DFT results

## chalcopyrite CuGaSe2, -1.6% (001) biaxial strain
DFT (LDA) results
lowest q = 0 optical phonon frequency ν_opt (minus sign if imaginary): 67.76 cm⁻¹

## Ge1 O6 Si2 (No. 21), -1.5% (100) biaxial strain
rigid-ion Morse (force field) results
strain energy E_s: 3.978 meV atom⁻¹
half-trace of the in-plane stress tensor (compression negative): -2.842 GPa

## Nb3PtSi4 (Pm)
MACE-MPA-0 (machine-learned potential) results
remark: without LO-TO splitting
highest phonon wavenumber at q = 0 (without LO–TO splitting): 377 cm⁻¹

## ordered Na0.5Li0.5Ta0.5Nb0.5O3 (No. 146), +2.4% uniaxial strain parallel to [0001]
DFT-PBE results
lattice parameter a: 5.320 angstrom
unit cell dimension c: 15.65 angstrom
density ρ: 5.190 g/cm³
average nearest-neighbor distance: 1.972 angstrom
distance from oxygen to the closest atom in its first coordination shell: 1.891 angstrom
maximum distance from O to its first-shell neighbors: 2.164 angstrom